{"formula": "clean Rh(111)", "case": "surface Rh atom (bonded to H and 9 Rh; level with the adsorbate-free surface's top heavy atom; one of 6 alike) beside reacted AsH3 (split into As (on Rh) and 3 × H (on Rh)), coverage 1.01 per nm²", "xc": "r2SCAN+rVV10", "remark": "other products may be lower", "bond length Rh-H [Å]": 1.85, "shortest bond length Rh-Rh [Å]": 2.61, "longest bond length Rh-Rh [Å]": 2.74}